Simulation summary

Crystal  Space group  System  Theory  Remark  Result
zinc blende InP  F-43m  Ti interstitial (Ti_i)  r²SCAN+rVV10  this charge state isn't settled  titanium Bader net charge at a total defect charge of +4 1.56 e
bare r-TiO2(110) (r = rutile)  -  top Ti atom (originally bonded to 5 O) carrying 2 acac (the surface has 2 H on its O atoms), A = 1.15 nm² per surface cell  r²SCAN+rVV10  a state may be metastable; crowded by its periodic images; sensitive to the slab's thickness  Bader net atomic charge (NAC) of Ti 2.32 e; net Bader charge of all ligands -1.17 e; outward displacement of the Ti atom 1.56 Å; d_min(Ti–surface) 1.80 Å; number of bonds still linking the Ti atom to the surface 3
A-type La2O3  -  Ti-on-La substitution (TiLa)  r²SCAN  -  titanium Bader net charge at a total defect charge of +1 2.21 e; titanium Bader net charge at a total defect charge of 0 1.92 e; titanium Bader net charge at a total defect charge of -2 1.23 e; titanium Bader net charge at a total defect charge of -4 0.89 e; titanium Bader net charge at a total defect charge of -5 0.77 e
rhombohedral AlLaO3  R-3c  Ti interstitial (Ti_i)  r²SCAN  the guest may have taken a host atom's site  titanium Bader net charge at a total defect charge of +4 2.26 e
baddeleyite-type HfO2  -  Ti-on-Hf substitution (TiHf)  r²SCAN  this charge state isn't settled  titanium Bader net charge at a total defect charge of +2 2.34 e
rutile SnO2  P42/mnm  Ti on Sn's site  r²SCAN  -  titanium Bader net charge at a total defect charge of 0 2.41 e